DFT results

Formula; Space group; Method; Result
lithium iron arsenide (LiFeAs); P4/nmm; DFT (r2SCAN); "crystallographic density Dx 4.84 g/cm^3; energy relative to the most stable decomposition products -11 meV atom⁻¹; cohesive energy per atom 3.53 eV/atom; D(EF) 0.08 per eV per atom"
BaLa5Ir3; P-6m2; DFT (r2SCAN); "crystallographic density Dx 7.23 g/cm^3; energy relative to the most stable decomposition products 106 meV atom⁻¹; cohesive energy per atom 5.33 eV/atom; D(EF) 0.81 per eV per atom"
Lu2Cu2O5; Pna21; r2SCAN+U; "crystallographic density Dx 8.23 g/cm^3; energy relative to the most stable decomposition products 21 meV atom⁻¹"
Y6B; Pmma; DFT (r2SCAN); "crystallographic density Dx 4.42 g/cm^3; energy relative to the most stable decomposition products 20 meV atom⁻¹; cohesive energy per atom 4.53 eV/atom; D(EF) 0.74 per eV per atom"
Ca2WAl; P-1; DFT (r2SCAN); "crystallographic density Dx 4.00 g/cm^3; energy relative to the most stable decomposition products 99 meV atom⁻¹; cohesive energy per atom 3.99 eV/atom; D(EF) 0.68 per eV per atom"
CoAlO3; R-3; r2SCAN+U; "crystallographic density Dx 5.21 g/cm^3; energy relative to the most stable decomposition products 48 meV atom⁻¹"
Ca4P2Te; I-42d; DFT (r2SCAN); "crystallographic density Dx 3.22 g/cm^3; cohesive energy per atom 3.98 eV/atom"
Al(PF6)3; R32; r2SCAN+rVV10; "crystallographic density Dx 2.97 g/cm^3; energy relative to the most stable decomposition products 78 meV atom⁻¹; cohesive energy per atom 4.32 eV/atom"